Q: What does PET-OMAD-S (machine-learned potential) give for Si4Sn3Ge (Pm-3m)?
A: The θD from the mean sound velocity is 281.8 K.

Q: What does LDA give for Mn2Al2PbGe (P4mm)?
A: The density of states within about 0.4 eV of the Fermi energy is 0.647 states/eV per atom, the spin polarization near EF is -46.56 % and the maximum site-projected spin moment is 1.613 μB.

Q: What does PBE give for the (11-20) face of Si2CGe (R3m) (3.6 Å thick film)?
A: The VBM depth below vacuum is 5.01 eV.

Q: What does mBJ give for ordered K0.5Na0.5HSe (Pm)?
A: The harmonic average of the effective mass of holes over crystal directions is 1.208 mₑ.

Task: estimate the r2SCAN result for a film with its surfaces parallel to the (100) planes of HfTi2 (roughly 7 Å in thickness, a {111} face of the cubic parent, outermost titanium substituted with tantalum).
Answer: density of states within about 0.2 eV of the Fermi energy 1.382 states/eV per atom

Q: What does MACE-MPA-0 (machine-learned potential) give for Pb3SnGe2P6 (P31m) (remark: doubtful: it includes the strain energy of another functional's geometry)?
A: The alloy formation enthalpy from the P3m1 parent compounds PbSnP2 and PbGeP2 is -9.405 meV atom⁻¹.

Q: What does PET-OMat-S (machine-learned potential) give for the (10-10) face of NbCu (P6_3/mmc) (13.8 Å thick film)?
A: The specific surface energy is 1.09 J/m².

Task: estimate the PBEsol result for the point defect Vac_Mg⁰ (site 2 of 2) in ordered Mg0.6Zn0.4S (I4/mmm) (supercell of 50 atoms).
Answer: mean outward displacement of first-shell atoms from the defect site 0.080 angstrom and maximum host-atom displacement Δr_max 0.278 angstrom